DFT results

Q: What does GGA-PBE give for a Bi2In2Ni3(110) slab in C2/m (7.9 Å thick film)?
A: The surface energy per unit area is 0.8 J m⁻².

Q: What does AM05 give for the (010) surface of orthorhombic PtSi in Pnma (9.1 Å film) (remark: doubtful: it includes the strain energy of another functional's geometry)?
A: The surface energy per unit area is 1.6 J m⁻².

Q: What does EAM (force field) give for a Pb2Pd(101) slab in I4/mcm (6.7 Å thick film)?
A: The surface energy per unit area is 0.6 J m⁻².

Q: What does GGA-PBE give for an ordered Cd0.5Zn0.5O(11-20) slab in P3m1 (3.4 Å thick film)?
A: The surface energy per unit area is 0.6 J m⁻².

Q: What does WC give for an ordered Ga0.5Al0.5P(11-20) slab in R3m (11.7 Å thick film) (remark: doubtful: it includes the strain energy of another functional's geometry)?
A: The surface energy per unit area is 1.0 J m⁻².

Q: What does GGA-PBEsol give for the (110) surface of Fe3NiB2 in Fmm2 (5.4 Å film)?
A: The surface energy per unit area is 2.9 J m⁻².

Q: What does PET-OMat-S (machine-learned potential) give for a MnSb(11-20) slab in P6_3/mmc (8.0 Å thick film)?
A: The surface energy per unit area is 0.9 J m⁻².

Q: What does optB88-vdW give for the (110) surface of beta-brass (CuZn) in Pm-3m (8.2 Å film)?
A: The surface energy per unit area is 1.6 J m⁻².

Q: What does MEAM (force field) give for a CsCl-type CoTi(110) slab (10.5 Å thick film)?
A: The surface energy per unit area is 2.8 J m⁻².

Q: What does r2SCAN meta-GGA give for an ordered In0.5Ga0.5S(100) slab in Pmn2_1 (5.7 Å thick film)?
A: The surface energy per unit area is 0.7 J m⁻².

Task: estimate the GGA-PBE result for a CO2(0001) slab in P3_121 (4.6 Å thick film).
Answer: surface energy per unit area -1.1 J m⁻²

Q: What does r2SCAN meta-GGA give for a B2 RuTi(110) slab in Pm-3m (12.9 Å thick film)?
A: The surface energy per unit area is 2.8 J m⁻².

Q: What does r2SCAN meta-GGA give for a tetragonal SrC2(110) slab in I4/mmm (14.6 Å thick film)?
A: The surface energy per unit area is 0.4 J m⁻².

Task: estimate the r2SCAN meta-GGA result for an AlGa2AsSb2(11-20) slab in P3m1 (4.2 Å thick film).
Answer: surface energy per unit area 0.5 J m⁻²

Q: What does GGA-PBE give for an Al2GaN2As(100) slab in P2_1 (5.2 Å thick film)?
A: The surface energy per unit area is 0.7 J m⁻².

Q: What does PBE+D3(BJ) give for an ordered Ge0.5Si0.5O2(100) slab in P2_1 (8.8 Å thick film) (remark: doubtful: it includes the strain energy of another functional's geometry)?
A: The surface energy per unit area is 0.9 J m⁻².

Q: What does r2SCAN meta-GGA give for the (100) surface of MgZn4O5 in C2/m (4.3 Å film)?
A: The surface energy per unit area is 2.2 J m⁻².

Task: estimate the GGA-PBEsol result for a BiSeI(010) slab in Pnma (8.4 Å thick film) (remark: doubtful: it includes the strain energy of another functional's geometry).
Answer: surface energy per unit area 0.3 J m⁻²

Task: estimate the DFT-LDA result for the (11-20) surface of CSi3 in P3m1 (5.1 Å film) (remark: doubtful: it includes the strain energy of another functional's geometry).
Answer: surface energy per unit area 1.2 J m⁻²

Q: What does PET-MAD-S 1.6 (machine-learned potential) give for an ordered In0.2Ga0.4Al0.4Sb(11-20) slab in R3m (8.8 Å thick film)?
A: The surface energy per unit area is 0.6 J m⁻².

Q: What does CHGNet 0.3.0 (machine-learned potential) give for a TiO2(001) slab in Pnma (18.0 Å thick film)?
A: The surface energy per unit area is 0.7 J m⁻².
Experimentally, TiO2 (rutile, P42/mnm) has a mean surface energy of 2.2 J/m² (calorimetry).

Q: What does MACE-MPA-0 (machine-learned potential) give for the (010) surface of Pd3P in Pnma (11.1 Å film)?
A: The surface energy per unit area is 1.2 J m⁻².

Task: estimate the GGA-PBE result for a L12 Al3Hf(111) slab (11.7 Å thick film) (remark: doubtful: it includes the strain energy of another functional's geometry).
Answer: surface energy per unit area 0.9 J m⁻²

Q: What does GGA-PBEsol give for the (111) surface of NiSi2 in Fm-3m (6.3 Å film) (remark: doubtful: it includes the strain energy of another functional's geometry)?
A: The surface energy per unit area is 1.2 J m⁻².

Task: estimate the EAM (force field) result for the (100) surface of Ni3Fe in I4/mmm (5.3 Å film).
Answer: surface energy per unit area 1.8 J m⁻²

Task: estimate the GGA-PBEsol result for an antifluorite PtK2Cl6(110) slab (13.7 Å thick film).
Answer: surface energy per unit area 0.1 J m⁻²

Q: What does rev-vdW-DF2 give for the (10-10) surface of LiAuSn2 in P-3m1 (11.3 Å film) (remark: doubtful: it includes the strain energy of another functional's geometry)?
A: The surface energy per unit area is 0.8 J m⁻².

Task: estimate the PET-OMat-S (machine-learned potential) result for the (010) surface of MgScGe2 in Amm2 (4.0 Å film).
Answer: surface energy per unit area 1.0 J m⁻²

Task: estimate the GGA-PBE result for the (11-20) surface of CaMg2Bi2 in P-3m1 (9.6 Å film).
Answer: surface energy per unit area 0.5 J m⁻²

Task: estimate the r2SCAN meta-GGA result for the (10-10) surface of NbCrGe in P-62m (11.6 Å film) (remark: doubtful: it includes the strain energy of another functional's geometry).
Answer: surface energy per unit area 2.6 J m⁻²

Q: What does GGA-PBE give for a NiVP(110) slab in F-43m (9.5 Å thick film) (remark: doubtful: it includes the strain energy of another functional's geometry)?
A: The surface energy per unit area is 1.5 J m⁻².

Task: estimate the PET-OMat-S (machine-learned potential) result for the (010) surface of ZrTiNiSi3 in Amm2 (5.6 Å film).
Answer: surface energy per unit area 1.8 J m⁻²